DFT results

## CH<sub>3</sub>CH<sub>2</sub>I adsorbed on the Ru(0001) surface precovered with 4.9 × 10^14 I atoms/cm², 1.02 nm² of surface per periodic cell
rev-vdW-DF2 results
net Bader charge on the adsorbate: 0.09 e
work function change on adsorption: -0.55 eV
highest harmonic wavenumber of the adsorbate: 3064 cm-1

## 4H-SiC [P63mc], Os on Si's site, 4H polytype, charge +1, spin 1/2, on the quasi-cubic site of Si, about Cs symmetry, nucleus: Si with 4 C at 1.87 to 1.90 Å, 3.14 Å from the atom with the most spin, mean of 2 alike
PBEsol on HSE06 geometries results
net spin on the atom (in its Voronoi cell): 0.017 electrons

## α-Al<sub>2</sub>O<sub>3</sub>, substitutional hafnium on the aluminum site adjacent to the aluminum vacancy, charge -3, spin 1/2, about C1 symmetry, nucleus: Al with 6 O at 1.86 to 1.95 Å, part of the defect, 3.58 Å from the atom with the most spin
r2SCAN on HSE06 geometries results
remark: the sign means little, as η is near 1
quadrupole coupling eQVzz/h of ²⁷Al: 4.84 MHz

## Mo on Al's site near the interface of amorphous Al2O3 on monolayer MoS2, 5.0 Å into the amorphous Al2O3 from interface 1, at a site bonded to 4 O
HSE06+D3(BJ) results
remark: one site in one model; one charge is only metastable; the glass itself may hold the carrier; includes a wider rearrangement of the stack; not converged with the cell's size; this method missed its lab check
transition level above valence band of monolayer MoS2 (+3/+2): -0.07 eV
transition level below conduction band of monolayer MoS2 (+3/+2): 2.19 eV
transition level above valence band of amorphous Al2O3 (+3/+2): 0.70 eV
transition level below conduction band of amorphous Al2O3 (+3/+2): 4.74 eV

## gas-phase dissociative ionization e⁻ + Pt(MeCp)HMe2 → Pt(MeCp)Me2⁺ + H + 2 e⁻
ωB97M-V//ωB97X-D3(BJ) results
remark: not checked against measurements
thermochemical threshold energy at 0 K: 9.59 eV

## Ag monomer at an A step (square microfacet) on Al(111)
r2SCAN+rVV10 results
remark: this method missed its lab check on barriers
hopping barrier on the upper terrace: 0.091 eV
hopping barrier along the step's foot: 0.375 eV
barrier for descending the step by a hop, from its upper edge: 0.151 eV
Ehrlich-Schwoebel barrier by a hop (descent saddle less terrace saddle): 0.011 eV
barrier for descending the step by exchange, from its upper edge: 0.041 eV
Ehrlich-Schwoebel barrier by exchange (descent saddle less terrace saddle): -0.099 eV

## (001)-oriented polar orthorhombic Hf<sub>0.5</sub>Zr<sub>0.5</sub>O<sub>2</sub> (space group Pca2_1) between short-circuited (110)-oriented molybdenum electrodes, 8 cation planes thick, ordered alloy, bcc Mo strained to fit the film, single domain, polarization counted from cubic fluorite, with Sn in place of all the outermost cations at its top interface, at the bottom electrode
LDA on r2SCAN+rVV10 geometries results
remark: the same calculation in r2SCAN+rVV10 missed its lab check; an interface reacted; includes any change in the interface's bonding
change in the electron barrier on polarization switching (pointing away from the electrode minus toward it): 0.11 eV

## single Co adatom on a pseudomorphic Co bilayer on the Rh(111) surface
PBEsol results
remark: it's partly embedded in the top layer; the added element's arrangement is assumed
distance to the nearest Co atom (at its lowest site): 2.20 Å
height above the clean surface's outermost atom (at its lowest site): 0.78 Å
Bader charge (at its lowest site): -0.02 e
magnitude of its Hirshfeld spin moment (at its lowest site): 1.84 μB

## reaction WH2Cp2* + O* → WH2(Cp)* + cyclo[CH(O)CHCHCHCH]* on W(110)
harmonic transition-state theory on rev-vdW-DF2 results
remark: this method missed its lab check on barriers; an adsorbate's ring lies on the surface, and has nearly left its metal; the saddle is only one stage's, and another may be higher; a lower path, on which other bonds change too, may exist; DFT didn't follow the whole path
log10 of the forward rate constant in s⁻¹ (200 °C, per site at unit coverages): -11.7
log10 of the forward rate constant in s⁻¹ (300 °C, per site at unit coverages): -7.5
log10 of the forward rate constant in s⁻¹ (400 °C, per site at unit coverages): -4.6

## fluorinated monoclinic HfO<sub>2</sub>(-111) at a coverage of 18.3 F nm⁻², one impact of a neutral 50 eV Ne atom, incidence: normal, impact parameters: 1.14 Å (F, 1.0 Å above origin) and 1.30 Å (Hf, 0.5 Å below origin), slab temperature: 0 K, depth origin: topmost host atom, positive downward
r2SCAN molecular dynamics results
remark: one trajectory, not a mean
kinetic energy of the slab (at 20.3 fs): 6.92 eV
kinetic energy of the slab (at 24.2 fs): 7.49 eV
kinetic energy of the slab (at 27.7 fs): 11.97 eV
kinetic energy of the slab (at 57.9 fs): 18.91 eV
kinetic energy of the slab (at 155.1 fs): 19.28 eV
kinetic energy of the slab (at 286.7 fs): 14.24 eV

## [Sr(C<sub>3</sub>H<sub>3</sub>O<sub>4</sub>)(H<sub>2</sub>O)<sub>6</sub>]⁺ cation in water, dodecahedral, singlet, ligand bound by 2 carboxyl O, protonated at carboxyl O; ligand, in any protonation state: malonate
ωB97M-V/SMD//B3LYP-D4 with no outer waters results
intrinsic atomic orbital charge on Sr: 1.78 e
intrinsic atomic orbital charge on the malonate ligand: -0.93 e
mean intrinsic atomic orbital charge per water ligand: 0.03 e
intrinsic atomic orbital charge on the most positive H: 0.426 e

## gadolinium-doped wurtzite GaN (33.3% of cation sites), ε = -1% (biaxial), (0001) film, Ga<sub>32</sub>Gd<sub>16</sub>N<sub>48</sub> SQS supercell, collective wurtzite-to-wurtzite inversion via the layered-hexagonal geometry
PBEsol results
spontaneous polarization (half the charge switched along c): 112.5 μC/cm²

## a-InGaO (In:Ga = 1:5), O atom (bonded to 3 Ga; 2.56 Å from the defect) at an O vacancy holding one H (charge -1; as H on metal; the missing O was bonded to 4 Ga; nearest metals Ga at 1.4 Å, Ga at 1.8 Å, Ga at 2.3 Å, Ga at 2.5 Å and Ga at 3.3 Å)
LAK on r2SCAN geometries results
remark: such values missed their lab check; a learned potential made the glass; it may ionize in a larger cell; metals trap two of the electrons, and in HSE06 such forms are almost never as stable as charge +1; the sign means little, as η is near 1
quadrupole coupling C_Q of ¹⁷O: -4.49 MHz

## a 4-atom Cu cluster on θ-TaN(0001), with a full layer of NH in the places of the next N, unreacted with the surface
RPBE results
remark: the same calculation in r2SCAN+rVV10 missed its lab check; another search's cluster is lower in this method; rests on an intact structure that is metastable against reacting with the surface; the flat form may be barely stable, or a saddle; an idealized termination
energy of the heaped or upright form less the flat-lying form: -1.76 eV

## zircon-type HfSiO<sub>4</sub>, substitutional aluminum on the silicon site adjacent to substitutional titanium on the hafnium site, charge +1, spin 1, about C1 symmetry, nucleus: Ti with 8 O at 1.94 to 2.35 Å, part of the defect, 4.49 Å from the atom with the most spin
r2SCAN on HSE06 geometries results
remark: not checked against measurements; the sign means little, as η is near 1
quadrupole coupling eQVzz/h of ⁴⁷Ti: -39.6 MHz

## amorphous In2O3, metal with a share of the trapped electrons at an O vacancy (charge 0)
LAK ΔSCF on r2SCAN geometries results
remark: not checked against measurements; a learned potential made the glass; most sites may ionize in a larger cell; some sites aren't minima in HSE06; some sites include a lasting rearrangement of the glass
core-level In 3d binding-energy shift (relative to its element's mean in the defect-free film, mean over 37 sites where that is In): -0.31 eV
core-level In 3d binding-energy shift (relative to its element's mean in the defect-free film, lowest of 37 sites where that is In): -0.94 eV
core-level In 3d binding-energy shift (relative to its element's mean in the defect-free film, highest of 37 sites where that is In): 0.21 eV
scatter (1σ) of the core-level In 3d binding-energy shift (over 37 sites where that is In): 0.22 eV
core-level In 3d binding-energy shift (relative to its element's mean in the defect-free film, mean over the 5 sites where it's bonded to 3 O): -0.45 eV
core-level In 3d binding-energy shift (relative to its element's mean in the defect-free film, mean over the 21 sites where it's bonded to 4 O): -0.28 eV

## cubic RuSi [Pm-3m, #221], Ge impurity, element-rich limits at μ<sub>i</sub> = μ<sub>i</sub>(pure element) or where a vacancy formation energy reaches zero, other compounds neglected
optB86b-vdW on r2SCAN geometries results
remark: the same calculation in r2SCAN missed its lab check
equilibrium activation energy of diffusion by Si vacancies, from its most stable site (Ru-rich): 1.71 eV
equilibrium activation energy of diffusion by Si vacancies, from its most stable site (Si-rich): 2.32 eV

## beta-Ga<sub>2</sub>O<sub>3</sub> [C2/m, #12], substitutional iron on the gallium site adjacent to substitutional nitrogen on the oxygen site, charge +1, spin 5/2, on the Ga site with 6 O at a mean 2.00 Å and the O site with 3 Ga at a mean 1.87 Å, about Cs symmetry, nucleus: O with 3 Ga at 1.87 to 2.09 Å and 1 Fe at 2.01 Å, 2.01 Å from the atom with the most spin
PBEsol on HSE06 geometries results
isotropic ¹⁷O hyperfine coupling a: -10.3 MHz
axial ¹⁷O hyperfine coupling b (A∥ = a + 2b): -3.38 MHz
quadrupole coupling eQVzz/h of ¹⁷O: -2.55 MHz
net spin on the atom (in its Voronoi cell): 0.128 electrons

## a-InZnO (In:Zn = 1:3), Zn atom (bonded to 4 O; 2.86 Å from the defect) at interstitial H (charge +1; as a hydroxyl; nearest metals Zn at 2.3 Å, Zn at 2.4 Å, In at 2.7 Å, Zn at 2.9 Å and Zn at 3.2 Å)
HSE06 on r2SCAN geometries results
remark: such values missed their lab check; a learned potential made the glass; includes a lasting rearrangement of the glass
quadrupole coupling C_Q of ⁶⁷Zn: 11.5 MHz

## amorphous mixed oxide of indium, gallium and zinc in the atomic proportions 3:2:1, O atom (bonded to 2 In, 1 Ga and 1 Zn at 1.91 to 2.23 Å), defect-free, melt-quenched sample 7
HSE06 on r2SCAN geometries results
remark: such values missed their lab check; a learned potential made the glass
quadrupole coupling C_Q of ¹⁷O: -1.31 MHz

## bare Ir(111), surface Ir atom (bonded to 9 Ir, and to Cl of the adsorbate; level with the adsorbate-free surface's top heavy atom; one of 3 alike) beside the adsorbed product of the step TiCl4 → TiCl3* + Cl*, coverage 0.98 per nm²
RPBE ΔSCF on r2SCAN+rVV10 geometries results
remark: its lab check passed, but had no case like this; the product may have lower forms
core-level Ir 4f7/2 binding energy (from the Fermi level, calibrated to one measured line): 60.44 eV
core-level Ir 4f7/2 binding-energy shift (relative to the substrate's own line): -0.37 eV

## pristine Mo(110), surface Mo atom (bonded to 10 Mo, and to 2 C of the adsorbate; 0.1 Å below the adsorbate-free surface's top heavy atom) beside intact adsorbed Cr(CO)6, coverage 0.89 × 10¹⁴ cm⁻²
r2SCAN ΔSCF on r2SCAN+rVV10 geometries results
remark: its lab check passed, but had no case like this
core-level Mo 3d5/2 binding energy (from the Fermi level, calibrated to one measured line): 227.46 eV
core-level Mo 3d5/2 binding-energy shift (relative to the substrate's own line): -0.43 eV
initial-state part of the Mo 3d5/2 shift (relative to the substrate's own line): -0.41 eV
final-state (screening) part of the Mo 3d5/2 shift (relative to the substrate's own line): -0.02 eV

## initially bare Si0.5Ge0.5(100), with buckled dimers (p(2×2)), after adsorbing 8.2 H per nm², 1.23 nm² cell
r2SCAN+rVV10 results
remark: a rebuilt layer, which a real surface needn't reach; from a provisional projection; one random arrangement of the alloy
mean H-Ge ICOHP (added H bonded to 1 Ge): -6.05 eV
mean H-Ge bond order ICOBI (added H bonded to 1 Ge): 0.94

## hexagonal La<sub>2</sub>O<sub>3</sub> [P-3m1, #164], substitutional aluminum on the lanthanum site adjacent to substitutional hafnium on the lanthanum site, charge -1, C1 symmetry, local vibrational mode: the highest of 4 found about its light atoms, mainly a stretch of O-Al
r2SCAN results
remark: its lab check passed, but had no case like this
isotope shift of the harmonic wavenumber (¹⁸O in place of ¹⁶O at an O 1.77 Å from the defect's Al): -20.6 cm-1